r2SCAN+rVV10 run on S-covered ZrN(100) at a coverage of 7.2 S atoms/nm², starting from the clean surface, 0.84 nm² cell (remark: a rebuilt layer, which a real surface needn't reach; from a provisional projection; the slab may be too thin) finished: mean ICOHP in the starting surface of the zirconium–nitrogen back bonds that remain intact, surface Zr subsequently bonded to 1 added S = -3.69 eV, bond-averaged ICOHP for intact back bonds from surface Zr with 1 added S to neighboring N, after modification = -3.71 eV
r2SCAN+rVV10 run on initially bare GaN(10-10), after replacing 2 N by 3 O at 2.0 places per nm², 0.99 nm² cell (remark: from a provisional projection) finished: mean ICOHP in the starting surface of the gallium–nitrogen back bonds that remain intact, surface Ga subsequently bonded to 2 added O = -5.74 eV, bond-averaged ICOHP for intact back bonds from surface Ga with 2 added O to neighboring N, after modification = -5.34 eV
r2SCAN+rVV10 run on F-covered HfN(100) at a coverage of 2.5 F atoms/nm², starting from the clean surface, 0.81 nm² cell (remark: from a provisional projection) finished: mean ICOHP in the starting surface of the hafnium–nitrogen back bonds that remain intact, surface Hf subsequently bonded to 1 added F = -4.08 eV, bond-averaged ICOHP for intact back bonds from surface Hf with 1 added F to neighboring N, after modification = -3.59 eV